Q: What does PBEsol on HSE06 geometries give for Zn on Zr's site in monoclinic ZrO2 (P21/c) (charge -1, spin 1/2, about C1 symmetry, nucleus: Zr with 7 O at 2.06 to 2.28 Å, 2.13 Å from the atom with the most spin) (remark: this charge is never the stable one; the isotropic part is numerically unsure by about 3 MHz; the isotropic part lacks core polarization)?
A: The isotropic ⁹¹Zr hyperfine coupling a is 8.15 MHz.